| Formula | Symmetry | Theory | Frequency of the lowest Γ-point optical mode (negative values denote imaginary frequencies) [cm-1] |
|---|---|---|---|
| yttrium scandium aluminum nitride (YScAlN$_{3}$) | P3m1, no. 156 | PET-OMAD-S (machine-learned potential) | 142.8 |
| cesium lanthanum telluride (CsLaTe$_{2}$) | R$\bar{3}$m, no. 166 | MACE-MPA-0+D3(BJ) (machine-learned potential) | 50.93 |
| SiGe | Pmma, no. 51 | GFN1-xTB (tight binding) | 83.40 |
| Si$_{2}$CO$_{6}$ | C222, no. 21 | MACE-MPA-0+D3(BJ) (machine-learned potential) | -168.4 |